compound  system  method  remark  result
the fcc Rh(111) / 4 atomic planes of rock-salt HfN(001) / fcc Rh(111) junction  listed from the bottom up, matched at 5:3:5 surface cells, strained by up to 1.9%, each crystal's close-packed rows turned from the last one's by 14° then 14°, the two leads twinned  r2SCAN meta-GGA  an idealized interface  net Bader charge of the lower Rh normalized to interface area -5.7 e/nm²; net Bader charge per unit area of the HfN 11.4 e/nm²; Bader charge per area on the upper Rh (positive = electron loss) -5.7 e/nm²
face-centred cubic Rh(111) contact with a 3-atomic-layer rocksalt-structure TaN(111) interlayer, Ta-terminated  listed from the bottom up, matched at 4:3:4 surface cells, strained by up to 0.1%, each crystal's close-packed rows turned from the last one's by 30° then 30°, the two leads twinned  r2SCAN meta-GGA  an idealized interface  net Bader charge of the lower Rh normalized to interface area -6.9 e/nm²; net Bader charge per unit area of the TaN 13.8 e/nm²; Bader charge per area on the upper Rh (positive = electron loss) -6.9 e/nm²